First-principles data

KCaMoCl6 (P-31c) was studied in r²SCAN+U+rVV10, where its number of electrons in occupied 3p states per K atom equals 6.0, its DOS-weighted average of E − E_VBM over occupied K 3p states equals -11.74 eV, its number of electrons in occupied 4d states per Mo atom equals 4.5, its DOS-weighted average of E − E_VBM over occupied Mo 4d states equals -2.42 eV, its number of electrons in occupied 3p states per Cl atom equals 5.6 and its DOS-weighted average of E − E_VBM over occupied Cl 3p states equals -2.07 eV.